Computed values

Calculations on the band of the symmetric C-H stretch of CH3 bonded to three Mo (one mode per cell) at the reacting site after the step AlMe2(OiPr) → AlMe(OiPr)* + Me* on clean Mo(110) (cell area 1.1 nm²) with PBEsol (remark: such values missed their lab check in r2SCAN+rVV10; the product may have lower forms) yield a harmonic wavenumber of 2612 cm-1.
Calculations on the band of the C-C stretch of CH3 bonded to C (mixed with the C-C stretch of CH2 bonded to C and Si; one mode per cell) at the reacting site after the step O-H* + Si(nPr)Cl3 → O-Si(nPr)Cl2* + HCl on hydroxylated α-cristobalite SiO2(101) (single silanols, 4.9 OH/nm²) (cell area 1.6 nm²) with rev-vdW-DF2 (remark: such values missed their lab check in r2SCAN+rVV10; the product may have lower forms) yield a harmonic wavenumber of 1022 cm-1.
With r2SCAN+rVV10, we obtain for the band of the O-H stretch of hydrogen-bonded OH bonded to Si (11 modes per cell) at the reacting site before the step O-H* + HfCl4 → O-HfCl3* + HCl on fully OH-covered Si-face 4H-SiC(0001) surface (one OH on each surface Si) (cell area 1.0 nm²) (remark: an idealized termination) a harmonic wavenumber (intensity-weighted mean) of 3641 cm-1 and a harmonic wavenumber with D in place of H of 2651 cm-1.
With r2SCAN, we obtain for Mg_Hf-C_O in HfZrO4 (Pc, No. 7) (polar orthorhombic phase, Hf and Zr in alternate (001) planes, charge -1, at a 3-fold site of O, C1 symmetry, local vibrational mode: the only one, mainly a stretch of O-C) (remark: its lab check passed, but had no case like this) a harmonic wavenumber of 1000 cm-1, a harmonic wavenumber (¹³C in place of ¹²C at the defect's C) of 976 cm-1 and a harmonic wavenumber (¹⁸O in place of ¹⁶O at an O 1.41 Å from the defect's C) of 981 cm-1.
With r2SCAN, we obtain for N_i-Y_Al in wurtzite AlN (charge 0, Cs symmetry, local vibrational mode: the only one, mainly a stretch of N-N) a harmonic wavenumber of 1348 cm-1, a harmonic wavenumber (¹⁵N in place of ¹⁴N at the defect's N) of 1326 cm-1 and a harmonic wavenumber (¹⁵N in place of ¹⁴N at an N 1.35 Å from the defect's N) of 1326 cm-1.
Calculations on the band of the wag of AsH2 bonded to Ge (one mode per cell) at the reacting site after the step AsH3(g) → AsH2* + H* (at the two atoms of one dimer (bare Ge and bare Ge)) on clean Ge(001)-(2×1) surface (cell area 2.6 nm²) with r2SCAN+rVV10 (remark: the product may have lower forms) yield a harmonic wavenumber of 586 cm-1 and a harmonic wavenumber with D in place of H of 422 cm-1.
With rev-vdW-DF2, we obtain for the band of the antisymmetric C-H stretch of CH3 bonded to Si (6 modes per cell) at the reacting site after the step O-H* + SiMe3(NMe2) → O-SiMe3* + HNMe2 on TiN(111) capped by a complete O layer occupying the sites the next N layer would take, one O in three bearing H (cell area 0.9 nm²) (remark: such values missed their lab check in r2SCAN+rVV10; an idealized termination; the product may have lower forms) a harmonic wavenumber (intensity-weighted mean) of 3013 cm-1.
With rev-vdW-DF2, we obtain for the band of the Al-O stretch of OH bonded to Al and In (one mode per cell) at the reacting site before the step O-AlCl2* + H2O → O-AlCl(OH)* + HCl (earlier: AlCl3 monomer binds at O-H and loses Cl as HCl) on amorphous InGaZnO4 surface with 6.9 OH groups per nm² (cell area 1.2 nm²) (remark: such values missed their lab check in r2SCAN+rVV10; one small patch, and a learned potential made the glass) a harmonic wavenumber of 667 cm-1.
Calculations on H_i-O_N in c-BN (charge 0, C3v symmetry, local vibrational mode: the highest of 2, mainly a stretch of B-H) with r2SCAN yield a harmonic wavenumber of 3079 cm-1, a harmonic wavenumber (D in place of the defect's H) of 2245 cm-1 and a harmonic wavenumber (¹⁰B in place of ¹¹B at a B 1.12 Å from the defect's H) of 3087 cm-1.
With rev-vdW-DF2, we obtain for the band of the antisymmetric deformation of CH3 bonded to N (4 modes per cell) at the reacting site after the step SiMe3(NMe2) → SiMe3* + NMe2* on clean β-Ga2O3(010) surface (cell area 1.4 nm²) (remark: such values missed their lab check in r2SCAN+rVV10; the product may have lower forms) a harmonic wavenumber (intensity-weighted mean) of 1453 cm-1.
Calculations on B on Mg's site next to a vacancy of O in MgO (Fm-3m) (charge 0, Cs symmetry, local vibrational mode: the 2nd highest of 2, an asymmetric O-B-O stretch) with HSE06 at r2SCAN's lattice (remark: its lab check passed, but had no case like this; may lie within the host's longitudinal optical band) yield a harmonic wavenumber of 808 cm-1.
With rev-vdW-DF2, we obtain for the band of the symmetric B-H stretch of BH2 bonded to two Ge (one mode per cell) at the reacting site after the step B2H6(g) → BH3* + BH3(g) (at two bonded surface atoms (bare Ge and bare Ge)) on otherwise H-covered Si(110) (1.3 nm² cell) (remark: the product may have lower forms) a harmonic wavenumber of 2485 cm-1.
Calculations on Va_P-N_P in zinc-blende GaP (F-43m, No. 216) (charge -1, C1 symmetry, local vibrational mode: the 3rd highest of 3) with PBEsol at r2SCAN's lattice yield a harmonic wavenumber (64-site cell, one k-point) of 421 cm-1.
With rev-vdW-DF2, we obtain for the band of the N-H stretch of weakly hydrogen-bonded NH bonded to Hf and Si (one mode per cell) at the reacting site after the step N-H* + Hf(NMe2)4 → N-Hf(NMe2)3* + HNMe2 on β-Si3N4(10-10) with 4.5 NH2 and 4.5 NH per nm² (1.3 nm² cell) (remark: such values missed their lab check in r2SCAN+rVV10; the product may have lower forms) a harmonic wavenumber of 3401 cm-1.
With r2SCAN+rVV10, we obtain for the band of the bend of OH bonded to two Hf (the lower in wavenumber of 2 such; one mode per cell) at the reacting site before the step O-H* + InMe3 → O-InMe2* + CH4 on hydroxylated (-111) surface of monoclinic HfO2 with 2.3 terminal OH/nm² and 2.3 bridging OH/nm² (cell area 1.3 nm²) (remark: such values missed their lab check in r2SCAN+rVV10) a harmonic wavenumber of 943 cm-1 and a harmonic wavenumber with D in place of H of 686 cm-1.
With rev-vdW-DF2, we obtain for the band of the rock of CH3 bonded to C (mixed with the wag of CH2 bonded to C and Zn; the 2nd highest in wavenumber of 4 such; 2 modes per cell) at the reacting site after the step ZnEt2 → ZnEt* + Et* on Ru(0001) with hcp-site O at one-quarter-monolayer coverage in a (2×2) arrangement (cell area 1.0 nm²) (remark: such values missed their lab check in r2SCAN+rVV10; the product may have lower forms) a harmonic wavenumber (intensity-weighted mean) of 1126 cm-1.
With r2SCAN, we obtain for O_i-Mo_In in c-In2O3 (charge +1, C1 symmetry, local vibrational mode: the 6th highest of 6, mostly of atoms other than the defect's O, in a phonon gap) (remark: its lab check passed, but had no case like this) a harmonic wavenumber of 278 cm-1 and a harmonic wavenumber (¹⁸O in place of ¹⁶O at the defect's O) of 276 cm-1.
With RPBE at r2SCAN's lattice, we obtain for Va_As-C_As in zinc-blende AlAs (charge 0, Cs symmetry, local vibrational mode: the 2nd highest of 11 found about its light atoms) (remark: the defect has a further local mode, which wasn't calculated) a harmonic wavenumber (64-site cell, one k-point) of 610 cm-1.
Calculations on the band of the less bonded S-H stretch of hydrogen-bonded SH2 bonded to Zn (one mode per cell) at the reacting site before the step S-H* + HfCl4 → S-HfCl3* + HCl on ZnS(110) (B3 structure) with a partially dissociated H2S layer (1:1 with surface Zn, one-third present as SH + H) (cell area 1.2 nm²) with PBEsol yield a harmonic wavenumber of 2205 cm-1.
Calculations on Si_Y-N_O in bixbyite Y2O3 (charge 0, C1 symmetry, local vibrational mode: the highest of 4, mainly a stretch of Si-N) with HSE06 at r2SCAN's lattice (remark: its lab check passed, but had no case like this) yield a harmonic wavenumber of 797 cm-1.
With r2SCAN, we obtain for C_As-As_B in cubic BAs (F-43m, No. 216) (charge -1, C3v symmetry, local vibrational mode: the 3rd highest of 4, in a phonon gap) (remark: its lab check passed, but had no case like this; the cell may be too small; may depend on the cell's size and k-points) a harmonic wavenumber of 412 cm-1 and a harmonic wavenumber (¹³C in place of ¹²C at the defect's C) of 400 cm-1.
With RPBE at r2SCAN's lattice, we obtain for N_O-Ga_Zn in wurtzite ZnO (charge 0, Cs symmetry, local vibrational mode: the 3rd highest of 4, mainly a stretch of Zn-N) (remark: its lab check passed, but had no case like this; may lie within the host's longitudinal optical band) a harmonic wavenumber of 597 cm-1.
Calculations on the band of the torsion of OH bonded to Mo (mixed with the bend of OH bonded to two Al; antisymmetric Al-O stretch of OH bonded to two Al; one mode per cell) at the reacting site after the step O-MoF5* + H2O → O-MoF4(OH)* + HF (earlier: MoF6 binds at O-H and loses F as HF) on hydroxyl-terminated α-Al2O3(0001) (15.3 μ-OH/nm²) (cell area 1.4 nm²) with rev-vdW-DF2 (remark: such values missed their lab check in r2SCAN+rVV10; the product may have lower forms; less sure, as it couples to atoms that were held) yield a harmonic wavenumber of 534 cm-1.
With rev-vdW-DF2, we obtain for the band of the rock of CH3 bonded to N (mixed with the umbrella of CH3 bonded to Si; the highest in wavenumber of 3 such; one mode per cell) at the reacting site after the step SiMe3* → SiMe2* + Me* (earlier: SiMe3(NMe2) dissociates at its bond to NMe2) on bare Al(111) (1.1 nm² cell) (remark: such values missed their lab check in r2SCAN+rVV10; the product may have lower forms) a harmonic wavenumber of 1190 cm-1.
With rev-vdW-DF2, we obtain for the band of the rock of GeH3 bonded to Ir (mixed with the bend of IrH bonded to 9 Ir; 2 modes per cell) at the reacting site after the step GeH4 → GeH3* + H* on clean Ir(111) (cell area 1.0 nm²) (remark: such values missed their lab check in r2SCAN+rVV10; the product may have lower forms) a harmonic wavenumber (intensity-weighted mean) of 444 cm-1.
Calculations on Ca on La's site next to interstitial H in rhombohedral LaAlO3 (R-3c) (charge 0, C1 symmetry, local vibrational mode: the 3rd highest of 3, a bend or wag of H across its bond to O) with HSE06 at r2SCAN's lattice yield a harmonic wavenumber of 1039 cm-1.